HSE gives Li on Ga's site next to N on O's site in β-Ga2O3 (C2/m) (charge 0, spin 1/2, on the O site with 3 Ga at a mean 1.91 Å and the Ga site with 6 O at a mean 2.00 Å, about C1 symmetry, nucleus: O with 1 N at 1.36 Å and 1 Ga at 1.96 Å, 1.36 Å from the atom with the most spin) a net p spin on the atom (in its PAW sphere) of 0.178 electrons.